First-principles data

* Ag1 B6 Ba7 O18 (P-1): DFT-r2SCAN rms atomic displacement of silver per Cartesian direction at 0 K 0.035 Å, rms atomic displacement of barium per Cartesian direction at 0 K 0.040 Å, rms atomic displacement of boron per Cartesian direction at 0 K 0.057 Å, rms atomic displacement of oxygen per Cartesian direction at 0 K 0.065 Å
* Ba2 Cl1 P7 (P21/m): r2SCAN+rVV10 rms atomic displacement of barium per Cartesian direction at 0 K 0.043 Å, rms atomic displacement of phosphorus per Cartesian direction at 0 K 0.055 Å, rms atomic displacement of chlorine per Cartesian direction at 0 K 0.071 Å
* SrMnGe2O6 (C2/c): r2SCAN+U rms atomic displacement of strontium per Cartesian direction at 0 K 0.041 Å, rms atomic displacement of manganese per Cartesian direction at 0 K 0.043 Å, rms atomic displacement of germanium per Cartesian direction at 0 K 0.036 Å, rms atomic displacement of oxygen per Cartesian direction at 0 K 0.058 Å
* Ba1 Ca1 Ge1 (Pnma): DFT-r2SCAN rms atomic displacement of barium per Cartesian direction at 0 K 0.045 Å, rms atomic displacement of calcium per Cartesian direction at 0 K 0.055 Å, rms atomic displacement of germanium per Cartesian direction at 0 K 0.048 Å
* Mn2P2O7 (P21/c): r2SCAN+U rms atomic displacement of manganese per Cartesian direction at 0 K 0.045 Å, rms atomic displacement of phosphorus per Cartesian direction at 0 K 0.040 Å, rms atomic displacement of oxygen per Cartesian direction at 0 K 0.061 Å
* β-zirconium monosilicide: DFT-r2SCAN rms atomic displacement of zirconium per Cartesian direction at 0 K 0.033 Å, rms atomic displacement of silicon per Cartesian direction at 0 K 0.045 Å
* CuNi2(PO4)2 (P21/c): r2SCAN+U rms atomic displacement of copper per Cartesian direction at 0 K 0.042 Å, rms atomic displacement of nickel per Cartesian direction at 0 K 0.041 Å, rms atomic displacement of phosphorus per Cartesian direction at 0 K 0.038 Å, rms atomic displacement of oxygen per Cartesian direction at 0 K 0.054 Å
* NASICON-type silver zirconium phosphate: DFT-r2SCAN rms atomic displacement of silver per Cartesian direction at 0 K 0.080 Å, rms atomic displacement of zirconium per Cartesian direction at 0 K 0.034 Å, rms atomic displacement of phosphorus per Cartesian direction at 0 K 0.041 Å, rms atomic displacement of oxygen per Cartesian direction at 0 K 0.064 Å
* Cs1 F4 V1 (P2/c): r2SCAN+U rms atomic displacement of cesium per Cartesian direction at 0 K 0.047 Å, rms atomic displacement of vanadium per Cartesian direction at 0 K 0.040 Å, rms atomic displacement of fluorine per Cartesian direction at 0 K 0.069 Å
* Heusler Fe2TiSi: DFT-r2SCAN rms atomic displacement of iron per Cartesian direction at 0 K 0.034 Å, rms atomic displacement of titanium per Cartesian direction at 0 K 0.036 Å, rms atomic displacement of silicon per Cartesian direction at 0 K 0.043 Å
* SrMg (Pm-3m): DFT-r2SCAN rms atomic displacement of strontium per Cartesian direction at 0 K 0.052 Å, rms atomic displacement of magnesium per Cartesian direction at 0 K 0.077 Å
* Cs1 Ho1 K2 O8 P2 (P-3m1): DFT-r2SCAN rms atomic displacement of cesium per Cartesian direction at 0 K 0.046 Å, rms atomic displacement of potassium per Cartesian direction at 0 K 0.062 Å, rms atomic displacement of holmium per Cartesian direction at 0 K 0.031 Å, rms atomic displacement of phosphorus per Cartesian direction at 0 K 0.041 Å, rms atomic displacement of oxygen per Cartesian direction at 0 K 0.068 Å
* Cr1 La2 S6 Sc1 (P21/c): DFT-r2SCAN rms atomic displacement of lanthanum per Cartesian direction at 0 K 0.038 Å, rms atomic displacement of scandium per Cartesian direction at 0 K 0.046 Å, rms atomic displacement of chromium per Cartesian direction at 0 K 0.042 Å, rms atomic displacement of sulfur per Cartesian direction at 0 K 0.052 Å
* cotunnite-type calcium hydride: DFT-r2SCAN rms atomic displacement of calcium per Cartesian direction at 0 K 0.051 Å, rms atomic displacement of hydrogen per Cartesian direction at 0 K 0.144 Å
* Co2 O8 P2 Sr1 (P-1): r2SCAN+U rms atomic displacement of strontium per Cartesian direction at 0 K 0.041 Å, rms atomic displacement of cobalt per Cartesian direction at 0 K 0.045 Å, rms atomic displacement of phosphorus per Cartesian direction at 0 K 0.042 Å, rms atomic displacement of oxygen per Cartesian direction at 0 K 0.061 Å
* B3 K1 O9 Sr4 (Ama2): DFT-r2SCAN rms atomic displacement of potassium per Cartesian direction at 0 K 0.064 Å, rms atomic displacement of strontium per Cartesian direction at 0 K 0.039 Å, rms atomic displacement of boron per Cartesian direction at 0 K 0.054 Å, rms atomic displacement of oxygen per Cartesian direction at 0 K 0.062 Å
* As1 Au1 S1 (Pca21): r2SCAN+rVV10 rms atomic displacement of gold per Cartesian direction at 0 K 0.035 Å, rms atomic displacement of arsenic per Cartesian direction at 0 K 0.042 Å, rms atomic displacement of sulfur per Cartesian direction at 0 K 0.051 Å
* Be12 Cr1 (I4/mmm): DFT-r2SCAN rms atomic displacement of chromium per Cartesian direction at 0 K 0.039 Å, rms atomic displacement of beryllium per Cartesian direction at 0 K 0.063 Å
* 12R-Ba4ZrRu3O12: DFT-r2SCAN rms atomic displacement of barium per Cartesian direction at 0 K 0.038 Å, rms atomic displacement of zirconium per Cartesian direction at 0 K 0.032 Å, rms atomic displacement of ruthenium per Cartesian direction at 0 K 0.030 Å, rms atomic displacement of oxygen per Cartesian direction at 0 K 0.059 Å
* scandium(III) selenide (Sc2Se3) (Immm): DFT-r2SCAN rms atomic displacement of scandium per Cartesian direction at 0 K 0.048 Å, rms atomic displacement of selenium per Cartesian direction at 0 K 0.043 Å
* CuAu-ordered InGaSb2: r2SCAN+rVV10 rms atomic displacement of indium per Cartesian direction at 0 K 0.043 Å, rms atomic displacement of gallium per Cartesian direction at 0 K 0.047 Å, rms atomic displacement of antimony per Cartesian direction at 0 K 0.040 Å
* B1 Ba1 Na1 O3 (C2/m): DFT-r2SCAN rms atomic displacement of sodium per Cartesian direction at 0 K 0.064 Å, rms atomic displacement of barium per Cartesian direction at 0 K 0.037 Å, rms atomic displacement of boron per Cartesian direction at 0 K 0.054 Å, rms atomic displacement of oxygen per Cartesian direction at 0 K 0.065 Å
* Ba2FeS3 (Pnma): r2SCAN+rVV10 rms atomic displacement of barium per Cartesian direction at 0 K 0.039 Å, rms atomic displacement of iron per Cartesian direction at 0 K 0.048 Å, rms atomic displacement of sulfur per Cartesian direction at 0 K 0.054 Å
* gallium dichloride (GaCl2) (Pnna): r2SCAN+rVV10 rms atomic displacement of gallium per Cartesian direction at 0 K 0.062 Å, rms atomic displacement of chlorine per Cartesian direction at 0 K 0.070 Å